First-principles data

Within PET-OMAD-S (machine-learned potential), LiGaAl in P6_3/mmc, No. 194 is found to have a softest optical mode frequency at q = 0 (negative if unstable) of 31.46 cm-1.
Within PBEsol, In4As3Sb in P3m1, No. 156 is found to have an elastic modulus C44 of 19.60 GPa, a νH of 0.305, an empirically predicted hardness HV of 3.452 GPa, a longitudinal acoustic velocity (polycrystalline average) of 3.813 km/s, an isotropic aggregate VS of 2.018 km/s and a θD^el of 216.6 K.
GeSi3 in P-4m2, No. 115 (biaxially strained by +2.4% in the (110) plane) was studied in Tersoff (force field), where its elastic strain energy equals 10.45 meV atom⁻¹ and its average in-plane normal stress (+ tensile, − compressive) equals 3.306 GPa.
ScAlN2 in P3m1, No. 156 was studied in PBEsol (remark: doubtful), where its conduction-band effective mass equals 0.81 m0.
Zr2RuSi in P63/mmc was studied in PBEsol, where its softest optical mode frequency at q = 0 (negative if unstable) equals 64.30 cm-1.
TiAg2In in Fm-3m, No. 225 was studied in rev-vdW-DF2, where its DOS near EF (about ±0.2 eV) equals 0.585 states/eV per atom and its mean magnitude of the group velocity on the Fermi surface equals 3.788 10⁵ m/s.
AlB2-type NbB2 in P6/mmm was studied in PET-MAD-S 1.6 (machine-learned potential), where its softest optical mode frequency at q = 0 (negative if unstable) equals 404.4 cm-1.
Within LDA, cassiterite (tin dioxide) (biaxially strained by -2.4% in the (001) plane) is found to have a directionally averaged hole effective mass (harmonic mean) of 1.397 m0, an elastic strain energy of 14.02 meV atom⁻¹ and an average in-plane normal stress (+ tensile, − compressive) of -8.248 GPa.
Within PBEsol, ZrWSi2 in P-6m2, No. 187 is found to have an atomic volume of 17.0 A^3/atom.
B1 lanthanum monotelluride (biaxially strained by -4.5% in the (111) plane) was studied in r2SCAN, where its phonon-induced electrical resistivity parallel to the basal plane at 300 K equals 23.39 uOhm cm, its phonon-induced electrical resistivity in the c direction at 300 K equals 23.56 uOhm cm, its electron-phonon coupling constant λ equals 0.377 and its electronic mean free path at T = 300 K equals 6.585 nm. When unstrained LaTe (NaCl type, Fm-3m) is measured, the resistivity is 50 μΩ cm.
CdZnS2 in R3m, No. 160 was studied in PBEsol, where its cell parameter a equals 3.939 Å, its lattice parameter c equals 19.55 Å, its density ρ equals 4.589 g/cm^3 and its average nearest-neighbour interatomic distance equals 2.370 Å.
Within PBEsol, MgBe7 in P-6m2, No. 187 is found to have a highest phonon frequency at q = 0 for the cell used in the calculation of 610.3 cm-1.
Within PBEsol on HSE06 bands with spin–orbit coupling, KYS2 in R-3m, No. 166 (at 4 GPa) is found to have an electron mobility (directional average, 300 K) of 51.52 cm2/V·s, a basal-plane electron mobility at 300 K of 56.28 cm2/V·s, a μe along c at 300 K of 42.00 cm2/V·s, a direction-averaged hole drift mobility at 300 K of 31.03 cm2/V·s, a μh in the basal plane at 300 K of 39.68 cm2/V·s and a mobility of holes in the c direction at 300 K of 13.73 cm2/V·s.
Within PBEsol, magnesium silver antimonide in F-43m, No. 216 (at 1.5 GPa) is found to have a cell parameter a of 6.426 Å, a density ρ of 6.357 g/cm^3, an average nearest-neighbour interatomic distance of 2.782 Å, a minimum first-shell coordination distance d_min of Mg of 2.782 Å, a longest Mg bond length in the first coordination shell of 2.782 Å and a (V − V0)/V0 of -2.092 %.
zinc-blende gallium antimonide (at 4 GPa) was studied in PET-OMAD-S (machine-learned potential), where its atomic volume equals 26.6 A^3/atom.
Within PBEsol, WNb3 in P4/mmm, No. 123 is found to have a density ρ of 11.32 g/cm^3, an average nearest-neighbour interatomic distance of 2.792 Å, a cell parameter a of 3.232 Å, a lattice parameter c of 6.492 Å and an average distance from the Nb site to its 8 nearest neighbors of 2.811 Å.
Within optB88-vdW, B2NP in P-4m2, No. 115 (+1.5% [001] uniaxial strain) is found to have an atomic volume of 9.0 A^3/atom.
Within PBEsol, SrGaGeH in P3m1, No. 156 (remark: doubtful) is found to have a conduction-band effective mass of 0.25 m0.
Al3SbAs2 in I-4m2, No. 119 was studied in vdW-DF-cx, where its softest optical mode frequency at q = 0 (negative if unstable) equals 68.77 cm-1.
Within PET-OMAD-S (machine-learned potential), TaMo2 in I4/mmm, No. 139 is found to have a heat of formation of -0.15 eV per atom.
Within PBEsol, Li2CuSb in F-43m, No. 216 (+2% [111] uniaxial strain) is found to have a conduction-band effective mass of 0.47 m0.
TaNbC2 in P-6m2, No. 187 was studied in PET-OMAD-S (machine-learned potential), where its atomic volume equals 11.3 A^3/atom.
pyrite-type PtSb2 in Pa-3 was studied in r2SCAN, where its DOS near EF (about ±0.4 eV) equals 0.129 states/eV per atom.
Within PET-OMAD-S (machine-learned potential), indium(I) iodide in Cmcm, No. 63 (at 1 GPa) is found to have a compression modulus of 25 GPa.